formula, space group, case, theory, remark, result
Zn2Mo3O8, No. 186, "Sn substituting for Zn (4-fold site), substitution level 1/4", DFT-PBEsol, doubtful: this method may have relaxed the cell to another structure than the given one, substitution energy 2.3 eV
Ru5Ni2, No. 166, -, PET-OMat-S (machine-learned potential), -, elastic stiffness constant C44 115.7 GPa; ν_VRH 0.274; longitudinal sound speed in the polycrystalline material 6.203 km/s; transverse wave speed c_T in a polycrystalline solid 3.461 km/s; Debye temperature (elastic) 486.4 K
TiSi, No. 63, "(010) facet, 9.3 Å slab", PET-OMat-S (machine-learned potential), -, surface energy σ 1.7 J/m²
Ni7Ge, No. 187, "Co substituting for Ni (site 1 of 3), x_Co = 7.14%", DFT-HSE06, doubtful: the cell isn't fully relaxed, electronic density of states near the Fermi level (within about 0.4 eV) 0.296 states/eV per atom; spin polarization near E_F -28.39 %; cell spin magnetic moment 11.31 μ_B; maximum local spin moment 2.149 μ_B
Co5Ni2Ge4, No. 156, "neutral Ni vacancy (14-fold site), 33-atom host supercell", DFT-r2SCAN, -, "avg. 1NN radial relaxation around the defect (+ outward, − inward) -0.014 Å; maximum displacement of a host atom from its unrelaxed position 0.102 Å"
Ni4AgAl5, P4/mmm, "(110) surface, 4.1 Å film", DFT (LDA), doubtful, electronic density of states near the Fermi level (within about 0.2 eV) 0.562 states/eV per atom
Pb3S2Se, No. 15, "(010) facet, 12.7 Å slab", DFT (LDA), doubtful: it includes the strain energy of another functional's geometry, surface energy σ 0.6 J/m²
BaBOF3, No. 14, "Cl substituting for F (site 1 of 3), substitution level 1/24", r2SCAN+rVV10, doubtful: the cell isn't fully relaxed, substitution energy 3.1 eV
TiMoS2Se2, P3m1, "P substituting for S (next to 3 Ti), 1 in 8", r2SCAN+D3(BJ), -, substitution energy 2.4 eV
NbRuGe, No. 187, "neutral Ru on the Nb site, 36-atom host supercell", DFT-r2SCAN, -, electronic density of states near the Fermi level (within about 0.4 eV) 0.496 states/eV per atom
BaLaAgS3, No. 11, "(010) facet, 4.2 Å slab", DFT-r2SCAN, -, calculated energy band gap 2.7 eV
IrPt2S6, C2/m, -, HISS, -, electronic density of states near the Fermi level (within about 0.4 eV) 0.281 states/eV per atom